Computed values

Within r2SCAN+rVV10, RbBa4Sb3O in I4/mcm, no. 140 is found to have a calculated Eg^dir (with SOC) of 1.24 eV.
Within DFT (r2SCAN), Ta5Al3 in C2/m, no. 12 is found to have a DOS(EF) of 0.54 per eV per atom.
Pd7AuTe2 in I4/mmm, no. 139 was studied in DFT (r2SCAN), where its DOS(EF) equals 0.62 per eV per atom.
Within DFT (r2SCAN), Nb2Pd9Pt in P4/mmm, no. 123 is found to have a ρλ along the worst axis of 70.7 ×10⁻¹⁶ Ω m².
CsCu3TiS4 in P21/m, no. 11 was studied in DFT (r2SCAN), where its electric field gradient Vzz at Cs equals 2.07 ×10²¹ V/m², its quadrupole asymmetry parameter for cesium equals 0.50, its absolute value of the nuclear quadrupole coupling constant of cesium equals 0.171 MHz, its highest ν_NQR(Cs) equals 0.036 MHz, its electric field gradient Vzz at Ti equals -1.75 ×10²¹ V/m² and its quadrupole asymmetry parameter for titanium equals 0.17.
KNd(SO4)2 in P21/c was studied in DFT (r2SCAN), where its VB1–VB2 splitting equals 0.00 eV.
Ca3Rh8In in R3m, no. 160 was studied in DFT (r2SCAN) (remark: metallic, and in good metals electrons carry most of the heat), where its B/G ratio equals 2.83, its speed of longitudinal sound waves equals 5.06 km s⁻¹, its shear wave velocity equals 2.48 km s⁻¹, its mean acoustic wave velocity equals 2.78 km s⁻¹, its θ_Debye equals 321 K and its κ_min equals 0.83 W/(m·K).
Within r2SCAN+rVV10, C10H10ClNO in P21, no. 4 is found to have a second-order elastic constant C44 of 6.5 GPa, a second-order elastic constant C55 of 9.6 GPa, a second-order elastic constant C66 of 6.1 GPa, a second-order elastic constant C15 of -3.4 GPa, a second-order elastic constant C25 of 4.1 GPa and a second-order elastic constant C35 of -5.5 GPa.
Within r2SCAN+rVV10, C6H14F4N2O2Zr in P-1, no. 2 is found to have an electron m* at 18° relative to [1−10] of 6.0 m₀ and an electron effective mass in a direction tilted 18 degrees from the perpendicular to the ab plane of 18 m₀.
Ba2RuO5 in P4/mmm, no. 123 was studied in DFT (r2SCAN), where its G equals 35.4 GPa, its Young's modulus E equals 92.0 GPa, its Poisson's ratio equals 0.30, its crystal density equals 5.69 g/cc, its bulk modulus equals 71.8 GPa and its universal anisotropy equals 1.6.
Within DFT (r2SCAN), LiYSiO4 in P21/c, no. 14 is found to have a DOS effective mass md* of the conduction band of 0.63 m₀, an effective DOS Nc (T = 300 K) of 1.2e+19 cm^-3, an energy of the next conduction band above the lowest one of 0.48 eV, a mh* of 2.9 m₀, a hole density-of-states effective mass of 3.0 m₀ and an effective density of states in the valence band at room temperature of 1.3e+20 cm^-3.
Within r2SCAN+rVV10 shifted to the HSE06 gap, GeNb2Se4 in P21/c, no. 14 is found to have a zero-frequency electronic refractive index of 4.31, a high-frequency dielectric constant ε∞ of 18.5, a n(589 nm) of 4.11, an optical anisotropy Δn in the long-wavelength limit of 1.554, a Δn at 589 nm of 1.401 and a threshold energy for direct absorption of 1 per micrometer of 0.34 eV.